Computed values

Compound, Symmetry, System, Method, Remark, Fe defect site moment along the supercell's total magnetic moment [μ_B]
MoSi2 (molybdenum disilicide), I4/mmm, point defect Fe_Mo, RPBE, -, 1.41
CoSi, P213, Fe on Co's site, RPBE, it's magnetic in only some functionals, 0.00
Al3Sc (scandium trialuminide), Pm-3m, point defect Fe_Al, RPBE, -, 2.17
Cu, Fm-3m, Fe on Cu's site, PBEsol, -, 2.59